First-principles data

compound, space group, method, result
Am2O2I, "C2/m, no. 12", DFT (r2SCAN), magnetization M 2.60 μB/atom
Y6NS5, "C2/m, no. 12", DFT (r2SCAN), elastic constant C11 183 GPa; elastic constant C12 54.2 GPa; elastic constant C13 69.5 GPa; elastic constant C22 181 GPa; elastic constant C23 69.7 GPa; elastic constant C33 159 GPa
CsMgZn3P3, "Pmm2, no. 25", DFT (r2SCAN), "m*_DOS (electrons) 0.48 mₑ; conduction band effective density of states Nc at 300 K 8.2e+18 per cm³; energy of the next conduction band above the lowest one 0.83 eV; effective mass of a hole (m*h) 1.2 mₑ; m*_DOS,h 2.8 mₑ; effective density of states in the valence band at 300 K 1.2e+20 per cm³"
LaScPt2Zn, I-4m2, DFT (r2SCAN), Drude plasma frequency 3.73 eV; √⟨v_F²⟩ 3.75 ×10⁵ m/s; ρ·λ 14.6 ×10⁻¹⁶ Ω m²; plasma frequency along the direction where it is lowest 3.46 eV; largest intraband plasma frequency 3.86 eV; ρ0λ along the best axis 13.3 ×10⁻¹⁶ Ω m²
CeEuP2, "R-3m, no. 166", r²SCAN+rVV10, Drude plasma frequency 0.68 eV; √⟨v_F²⟩ 0.55 ×10⁵ m/s; ρ·λ 68.5 ×10⁻¹⁶ Ω m²; plasma frequency along the direction where it is lowest 0.51 eV; largest intraband plasma frequency 0.75 eV; ρ0λ along the best axis 56.6 ×10⁻¹⁶ Ω m²
Pd2InSn, "Pmmn, no. 59", DFT (r2SCAN), g(EF) 0.46 per eV per atom
Y5SiSe5, "C2/m, no. 12", r²SCAN+rVV10, Drude plasma frequency 2.85 eV; √⟨v_F²⟩ 6.34 ×10⁵ m/s; ρ·λ 39.1 ×10⁻¹⁶ Ω m²; plasma frequency along the direction where it is lowest 2.56 eV; largest intraband plasma frequency 3.22 eV; ρ0λ along the best axis 31.3 ×10⁻¹⁶ Ω m²
BaNb10SiO19, "P6_3, no. 173", DFT (r2SCAN), average Bader volume per Ba atom 22.1 Å³; average Bader volume per Nb atom 11.2 Å³; average Bader volume per Si atom 2.8 Å³; average Bader volume per O atom 12.8 Å³
CaSc2Cu4Si4, Immm, DFT (r2SCAN), average net Bader charge per Ca atom 1.34 e; average net Bader charge per Sc atom 1.57 e; average net Bader charge per Cu atom -0.35 e; average net Bader charge per Si atom -0.78 e
calcium sulfoaluminate (Ca4Al6O12(SO4)), "I-4, no. 82", DFT (r2SCAN), CBM effective mass 0.52 mₑ
Zn2Al3, "C2/m, no. 12", DFT (r2SCAN), average Bader volume per Zn atom 16.7 Å³; average Bader volume per Al atom 15.0 Å³
Bi2MgS4, "C2/m, no. 12", r²SCAN shifted to the HSE06 gap + SOC, calculated optical absorption onset relative to Eg 0.12 eV; direct absorption edge (α = 10 μm⁻¹) 2.38 eV; direct contribution to the absorption coefficient at 589 nm 3.5 per μm; theoretical maximum power conversion efficiency of a 0.5 μm thick solar cell from direct absorption 22.8 %